Calculated properties

At the HSE06@PBE level, scotlandite (PbSO₃) shows a calculated band gap Eg of 4.4 eV. According to optB88-vdW, CsKNa₂Te₂ in No. 119 has a calculated band gap Eg of 2.0 eV. According to DFT-HSE06, TiVCr₂N₄ in No. 25 (at a pressure of 4.5 GPa) (remark: doubtful) has a calculated band gap Eg of 0.0 eV. At the DFT-PBEsol level, Zr₃AlC in No. 221 (+1% (001) biaxial strain) shows a calculated band gap Eg of 0.0 eV. According to HSE06+D3(BJ), AlSF in No. 11 has a calculated band gap Eg of 5.3 eV. At the PBEsol+DMFT level, Zn₃FeS₄ in No. 121 shows a calculated band gap Eg of 0.7 eV. According to HISS+SOC, Ca₅Ga₄Pb in No. 123 has a calculated band gap Eg of 0.0 eV. At the DFT-r2SCAN level, Ni₉GeSb₂ in No. 123 (uniaxially strained by -3% along [001]) shows a calculated band gap Eg of 0.0 eV. According to DFT-r2SCAN, Sr₂In₆Pb in No. 164 has a calculated band gap Eg of 0.0 eV. According to HSE06+D3(BJ), C₈H₇BrO₂Ru in No. 2 has a calculated band gap Eg of 3.8 eV. According to B3LYP, Pb₄Cu₄TeSSe₄ in No. 2 (+2.4% (100) biaxial strain) has a calculated band gap Eg of 1.1 eV. At the DFT-HSE06 level, Zn2Cd3S3Se2 in R3m shows a calculated band gap Eg of 1.6 eV.